DFT results

transition-state theory on ωB97M-V//PBE0-D3(BJ) predicts that the gas-phase reaction Sn(NEt2)4 → Sn(NHEt)(NEt2)3 + C2H4 (remark: not checked against measurements) has a log10 of the HPL rate constant k∞ in s⁻¹ at 200 °C of -15.9, a log10 of the HPL rate constant k∞ in s⁻¹ at 300 °C of -10.8 and a log10 of the HPL rate constant k∞ in s⁻¹ at 400 °C of -7.1.
transition-state theory on ωB97M-V//PBE0-D3(BJ) predicts that the gas-phase reaction Cu(NEtMe) → CuH + MeN=CHMe (remark: not checked against measurements) has a log10 of the HPL rate constant k∞ in s⁻¹ at 200 °C of -1.5, a log10 of the HPL rate constant k∞ in s⁻¹ at 300 °C of 1.1 and a log10 of the HPL rate constant k∞ in s⁻¹ at 400 °C of 2.9.
transition-state theory on ωB97M-V//PBE0-D3(BJ) predicts that the gas-phase reaction Hf(OEt)4 → Hf(OH)(OEt)3 + C2H4 (remark: not checked against measurements) has a log10 of the HPL rate constant k∞ in s⁻¹ at 200 °C of -17.4, a log10 of the HPL rate constant k∞ in s⁻¹ at 300 °C of -12.0 and a log10 of the HPL rate constant k∞ in s⁻¹ at 400 °C of -8.2.
transition-state theory on r2SCAN-D4//PBE0-D3(BJ) predicts that the gas-phase reaction Se(OMe)2 → SeH(OMe) + HCHO (remark: not checked against measurements) has a log10 of the HPL rate constant k∞ in s⁻¹ at 200 °C of -5.2, a log10 of the HPL rate constant k∞ in s⁻¹ at 300 °C of -2.0 and a log10 of the HPL rate constant k∞ in s⁻¹ at 400 °C of 0.3.
transition-state theory on ωB97M-V//PBE0-D3(BJ) predicts that the gas-phase reaction PbH4 → PbH2 + H2 (remark: not checked against measurements) has a log10 of the HPL rate constant k∞ in s⁻¹ at 200 °C of -5.2, a log10 of the HPL rate constant k∞ in s⁻¹ at 300 °C of -1.7 and a log10 of the HPL rate constant k∞ in s⁻¹ at 400 °C of 0.7.
transition-state theory on ωB97M-V//PBE0-D3(BJ) predicts that the gas-phase reaction TiCl3(NEtMe) → TiCl3(NHMe) + C2H4 (remark: not checked against measurements) has a log10 of the HPL rate constant k∞ in s⁻¹ at 200 °C of -19.6, a log10 of the HPL rate constant k∞ in s⁻¹ at 300 °C of -13.7 and a log10 of the HPL rate constant k∞ in s⁻¹ at 400 °C of -9.6.
transition-state theory on ωB97M-V//PBE0-D3(BJ) gives the gas-phase reaction Ga(tBu)Cl2 → GaHCl2 + Me2C=CH2 (remark: not checked against measurements) a log10 of the HPL rate constant k∞ in s⁻¹ at 200 °C of -9.5, a log10 of the HPL rate constant k∞ in s⁻¹ at 300 °C of -5.6 and a log10 of the HPL rate constant k∞ in s⁻¹ at 400 °C of -2.9.
transition-state theory on ωB97M-V//PBE0-D3(BJ) gives the gas-phase reaction InH2(OMe) → InH3 + HCHO (remark: not checked against measurements) a log10 of the HPL rate constant k∞ in s⁻¹ at 200 °C of -0.8, a log10 of the HPL rate constant k∞ in s⁻¹ at 300 °C of 1.7 and a log10 of the HPL rate constant k∞ in s⁻¹ at 400 °C of 3.4.
transition-state theory on CCSD(T)//PBE0-D3(BJ) predicts that the gas-phase reaction GeH3(OH) → GeH2 + H2O (remark: not checked against measurements) has a log10 of the HPL rate constant k∞ in s⁻¹ at 200 °C of -13.7, a log10 of the HPL rate constant k∞ in s⁻¹ at 300 °C of -8.9 and a log10 of the HPL rate constant k∞ in s⁻¹ at 400 °C of -5.6.
transition-state theory on ωB97M(2)//PBE0-D3(BJ) predicts that the gas-phase reaction Hf(NHMe)(NMe2)3 → HfH(NMe2)3 + HN=CH2 (remark: not checked against measurements; the saddle lies below the separated products) has a log10 of the HPL rate constant k∞ in s⁻¹ at 200 °C of -7.6, a log10 of the HPL rate constant k∞ in s⁻¹ at 300 °C of -4.1 and a log10 of the HPL rate constant k∞ in s⁻¹ at 400 °C of -1.6.
transition-state theory on r2SCAN-D4//PBE0-D3(BJ) predicts that the gas-phase reaction S(OtBu)2 → S(OH)(OtBu) + Me2C=CH2 (remark: not checked against measurements) has a log10 of the HPL rate constant k∞ in s⁻¹ at 200 °C of -5.1, a log10 of the HPL rate constant k∞ in s⁻¹ at 300 °C of -1.7 and a log10 of the HPL rate constant k∞ in s⁻¹ at 400 °C of 0.7.
transition-state theory on PBE0-D3(BJ)//ωB97M-V gives the gas-phase reaction Ti(iBu)4 → TiH(iBu)3 + Me2C=CH2 (remark: not checked against measurements; the saddle lies below the separated products) a log10 of the HPL rate constant k∞ in s⁻¹ at 200 °C of -0.8, a log10 of the HPL rate constant k∞ in s⁻¹ at 300 °C of 1.5 and a log10 of the HPL rate constant k∞ in s⁻¹ at 400 °C of 3.2.
transition-state theory on CCSD(T)//PBE0-D3(BJ) predicts that the gas-phase reaction Hf(NMe2)3(NEtMe) → Hf(NHMe)(NMe2)3 + C2H4 (remark: not checked against measurements) has a log10 of the HPL rate constant k∞ in s⁻¹ at 200 °C of -17.5, a log10 of the HPL rate constant k∞ in s⁻¹ at 300 °C of -12.2 and a log10 of the HPL rate constant k∞ in s⁻¹ at 400 °C of -8.4.
transition-state theory on ωB97M(2)//PBE0-D3(BJ) predicts that the gas-phase reaction GaH2(NEt2) → GaH + HNEt2 (remark: not checked against measurements) has a log10 of the HPL rate constant k∞ in s⁻¹ at 200 °C of -14.3, a log10 of the HPL rate constant k∞ in s⁻¹ at 300 °C of -9.4 and a log10 of the HPL rate constant k∞ in s⁻¹ at 400 °C of -6.0.
transition-state theory on r2SCAN-D4//PBE0-D3(BJ) predicts that the gas-phase reaction Ge(NiPr2)4 → GeH(NiPr2)3 + iPrN=CMe2 (remark: not checked against measurements) has a log10 of the HPL rate constant k∞ in s⁻¹ at 200 °C of -13.2, a log10 of the HPL rate constant k∞ in s⁻¹ at 300 °C of -8.6 and a log10 of the HPL rate constant k∞ in s⁻¹ at 400 °C of -5.3.
transition-state theory on PBE0-D3(BJ) gives the gas-phase reaction SiH3(NCO) → SiH2 + HNCO (remark: not checked against measurements; the saddle lies below the separated products) a log10 of the HPL rate constant k∞ in s⁻¹ at 200 °C of -21.5, a log10 of the HPL rate constant k∞ in s⁻¹ at 300 °C of -15.3 and a log10 of the HPL rate constant k∞ in s⁻¹ at 400 °C of -10.9.
transition-state theory on r2SCAN-D4//PBE0-D3(BJ) predicts that the gas-phase reaction Si(NMe2)3(OEt) → Si(NMe2)3(OH) + C2H4 (remark: not checked against measurements) has a log10 of the HPL rate constant k∞ in s⁻¹ at 200 °C of -14.2, a log10 of the HPL rate constant k∞ in s⁻¹ at 300 °C of -9.3 and a log10 of the HPL rate constant k∞ in s⁻¹ at 400 °C of -5.9.
transition-state theory on CCSD(T)//PBE0-D3(BJ) gives the gas-phase reaction SnH3(OiPr) → SnH2 + iPrOH (remark: not checked against measurements) a log10 of the HPL rate constant k∞ in s⁻¹ at 200 °C of -8.0, a log10 of the HPL rate constant k∞ in s⁻¹ at 300 °C of -4.3 and a log10 of the HPL rate constant k∞ in s⁻¹ at 400 °C of -1.7.
transition-state theory on PBE0-D3(BJ) gives the gas-phase reaction GaMe2(StBu) → GaMe2(SH) + Me2C=CH2 (remark: not checked against measurements) a log10 of the HPL rate constant k∞ in s⁻¹ at 200 °C of -10.4, a log10 of the HPL rate constant k∞ in s⁻¹ at 300 °C of -6.0 and a log10 of the HPL rate constant k∞ in s⁻¹ at 400 °C of -2.9.
transition-state theory on ωB97M(2)//PBE0-D3(BJ) gives the gas-phase reaction TaCl4(NHiPr) → TaCl4(NH2) + propene (remark: not checked against measurements) a log10 of the HPL rate constant k∞ in s⁻¹ at 200 °C of -11.7, a log10 of the HPL rate constant k∞ in s⁻¹ at 300 °C of -7.2 and a log10 of the HPL rate constant k∞ in s⁻¹ at 400 °C of -4.0.
transition-state theory on ωB97M-V//PBE0-D3(BJ) predicts that the gas-phase reaction V(OMe)4 → VH(OMe)3 + HCHO (remark: not checked against measurements; the saddle lies below the separated products) has a log10 of the HPL rate constant k∞ in s⁻¹ at 200 °C of -10.6, a log10 of the HPL rate constant k∞ in s⁻¹ at 300 °C of -6.3 and a log10 of the HPL rate constant k∞ in s⁻¹ at 400 °C of -3.3.
transition-state theory on ωB97M-V//PBE0-D3(BJ) predicts that the gas-phase reaction SiH2Me2 → SiMe2 + H2 (remark: not checked against measurements) has a log10 of the HPL rate constant k∞ in s⁻¹ at 200 °C of -16.9, a log10 of the HPL rate constant k∞ in s⁻¹ at 300 °C of -11.6 and a log10 of the HPL rate constant k∞ in s⁻¹ at 400 °C of -7.8.
transition-state theory on ωB97M-V//PBE0-D3(BJ) gives the gas-phase reaction Y(OEt)3 → YH(OEt)2 + MeCHO (remark: not checked against measurements; the saddle lies below the separated products) a log10 of the HPL rate constant k∞ in s⁻¹ at 200 °C of -7.4, a log10 of the HPL rate constant k∞ in s⁻¹ at 300 °C of -2.7 and a log10 of the HPL rate constant k∞ in s⁻¹ at 400 °C of 0.6.
transition-state theory on ωB97M-V//PBE0-D3(BJ) predicts that the gas-phase reaction WO2(OiPr)2 → WO2H(OiPr) + Me2CO (remark: not checked against measurements) has a log10 of the HPL rate constant k∞ in s⁻¹ at 200 °C of -6.2, a log10 of the HPL rate constant k∞ in s⁻¹ at 300 °C of -2.7 and a log10 of the HPL rate constant k∞ in s⁻¹ at 400 °C of -0.3.
transition-state theory on ωB97M(2)//ωB97M-V predicts that the gas-phase reaction BEt3 → BHEt2 + C2H4 (remark: not checked against measurements) has a log10 of the HPL rate constant k∞ in s⁻¹ at 200 °C of -3.7, a log10 of the HPL rate constant k∞ in s⁻¹ at 300 °C of -0.8 and a log10 of the HPL rate constant k∞ in s⁻¹ at 400 °C of 1.2.
transition-state theory on r2SCAN-D4//PBE0-D3(BJ) predicts that the gas-phase reaction As(nPr)3 → AsH(nPr)2 + propene (remark: not checked against measurements) has a log10 of the HPL rate constant k∞ in s⁻¹ at 200 °C of -13.1, a log10 of the HPL rate constant k∞ in s⁻¹ at 300 °C of -8.3 and a log10 of the HPL rate constant k∞ in s⁻¹ at 400 °C of -4.9.
transition-state theory on CCSD(T)//PBE0-D3(BJ) predicts that the gas-phase reaction HfCp(NMe2)3 → HfCpH(NMe2)2 + MeN=CH2 (remark: not checked against measurements) has a log10 of the HPL rate constant k∞ in s⁻¹ at 200 °C of -8.9, a log10 of the HPL rate constant k∞ in s⁻¹ at 300 °C of -5.1 and a log10 of the HPL rate constant k∞ in s⁻¹ at 400 °C of -2.4.
transition-state theory on PBE0-D3(BJ) predicts that the gas-phase reaction Sr(NEtMe)2 → SrH(NEtMe) + MeN=CHMe (remark: not checked against measurements; the saddle lies below the separated products) has a log10 of the HPL rate constant k∞ in s⁻¹ at 200 °C of 2.3, a log10 of the HPL rate constant k∞ in s⁻¹ at 300 °C of 5.3 and a log10 of the HPL rate constant k∞ in s⁻¹ at 400 °C of 6.6.
transition-state theory on ωB97M-V//PBE0-D3(BJ) gives the gas-phase reaction TaCl4(NHEt) → TaHCl4 + HN=CHMe (remark: not checked against measurements; the saddle lies below the separated products) a log10 of the HPL rate constant k∞ in s⁻¹ at 200 °C of -4.2, a log10 of the HPL rate constant k∞ in s⁻¹ at 300 °C of -1.2 and a log10 of the HPL rate constant k∞ in s⁻¹ at 400 °C of 1.0.
transition-state theory on ωB97M-V gives the gas-phase reaction TiCl3(StBu) → TiCl3(SH) + Me2C=CH2 (remark: not checked against measurements; a lower saddle may have been missed) a log10 of the HPL rate constant k∞ in s⁻¹ at 200 °C of -2.2, a log10 of the HPL rate constant k∞ in s⁻¹ at 300 °C of 0.6 and a log10 of the HPL rate constant k∞ in s⁻¹ at 400 °C of 2.6.
transition-state theory on r2SCAN-D4//PBE0-D3(BJ) gives the gas-phase reaction GeMe3(NiPr2) → GeHMe3 + iPrN=CMe2 (remark: not checked against measurements) a log10 of the HPL rate constant k∞ in s⁻¹ at 200 °C of -17.1, a log10 of the HPL rate constant k∞ in s⁻¹ at 300 °C of -11.8 and a log10 of the HPL rate constant k∞ in s⁻¹ at 400 °C of -8.1.
transition-state theory on CCSD(T)//PBE0-D3(BJ) gives the gas-phase reaction BMe2(NHiPr) → BHMe2 + HN=CMe2 (remark: not checked against measurements) a log10 of the HPL rate constant k∞ in s⁻¹ at 200 °C of -11.6, a log10 of the HPL rate constant k∞ in s⁻¹ at 300 °C of -7.3 and a log10 of the HPL rate constant k∞ in s⁻¹ at 400 °C of -4.2.